First-principles data

Cs$_2$BeS$_2$ (No. 72); HSEsol; net magnetic moment μ: 0.00 μB/atom
RbAu3Se2 (P-3m1); r²SCANh; net magnetic moment μ: 0.00 μB/atom
LiBe$_2$(BO$_3$)F$_2$ (No. 9); r2SCAN meta-GGA; net magnetic moment μ: 0.00 μB/atom
Ca$_5$Ge$_3$ (No. 140); r2SCAN meta-GGA; net magnetic moment μ: 0.00 μB/atom
V$_3$AsN (No. 63); r²SCAN+rVV10; net magnetic moment μ: 0.00 μB/atom
NaBaBO$_3$ (No. 12); r2SCAN meta-GGA; net magnetic moment μ: 0.00 μB/atom
NaMn2O3 (C2/m); r2SCAN meta-GGA; net magnetic moment μ: 0.00 μB/atom
SrHf$_3$C$_2$N$_2$ (No. 166); r2SCAN meta-GGA; net magnetic moment μ: 0.00 μB/atom
K$_2$OsTaO$_6$ (No. 194); r2SCAN meta-GGA; net magnetic moment μ: 0.00 μB/atom
ScF3 (Pm-3m); r2SCAN meta-GGA; net magnetic moment μ: 0.00 μB/atom
PrCd$_3$As$_3$ (No. 194); r2SCAN meta-GGA (remark: 4f moments left out); net magnetic moment μ: 0.00 μB/atom
Cs$_2$HgPdCl$_6$ (No. 225); r2SCAN meta-GGA; net magnetic moment μ: 0.00 μB/atom
RbPb$_2$ClF$_4$ (No. 123); HSEsol; net magnetic moment μ: 0.00 μB/atom
S (sulphur) (No. 148); rev-vdW-DF2; net magnetic moment μ: 0.00 μB/atom
CuFe2O4 (C2/c); r2SCAN meta-GGA; net magnetic moment μ: 0.14 μB/atom [measured: CuFe2O4 (spinel, Fd-3m): saturation moment per atom = 0.186 μB (0 K)]
MnGe (manganese monogermanide) (No. 198); r2SCAN meta-GGA; net magnetic moment μ: 0.00 μB/atom [measured: saturation moment per atom = 0.95 μB (B20, in a saturating field, 5 K, approximate; field-induced technical saturation above about 13 T, helimagnet, magnetization curves)]
Ca2H3Br (R-3m); r²SCAN+rVV10; net magnetic moment μ: 0.00 μB/atom
PmYO3 (Cm); r2SCAN meta-GGA (remark: 4f moments left out); net magnetic moment μ: 0.00 μB/atom
PbHfO$_3$ (lead hafnate) (No. 161); HSE06 hybrid DFT; net magnetic moment μ: 0.00 μB/atom
CaNpF$_5$ (No. 9); r2SCAN meta-GGA; net magnetic moment μ: 0.00 μB/atom
SnSb$_2$Te$_4$ (No. 160); r²SCAN+rVV10; net magnetic moment μ: 0.00 μB/atom
Ag$_4$BiTa$_3$O$_{12}$ (No. 148); GGA-PBE; net magnetic moment μ: 0.00 μB/atom
HgPd$_2$F$_6$ (No. 11); r2SCAN meta-GGA; net magnetic moment μ: 0.00 μB/atom
HfTi2Nb6P (Cmcm); r2SCAN meta-GGA; net magnetic moment μ: 0.00 μB/atom
SrPtAl$_2$ (No. 63); GGA-PBE; net magnetic moment μ: 0.00 μB/atom
PbCu$_2$S$_2$ (No. 139); HSEsol; net magnetic moment μ: 0.00 μB/atom
CaMgNi$_4$ (No. 216); r2SCAN meta-GGA; net magnetic moment μ: 0.22 μB/atom
FeMo$_2$O$_7$ (No. 176); r²SCAN+U; net magnetic moment μ: 0.00 μB/atom
BaSn (No. 221); GGA-PBE; net magnetic moment μ: 0.00 μB/atom
YNbN$_2$I$_2$ (No. 11); r²SCAN+D4; net magnetic moment μ: 0.00 μB/atom
MnSbF$_7$ (No. 63); r²SCAN+U; net magnetic moment μ: 0.00 μB/atom
Lu$_2$Ag$_2$Tl (No. 127); r2SCAN meta-GGA; net magnetic moment μ: 0.00 μB/atom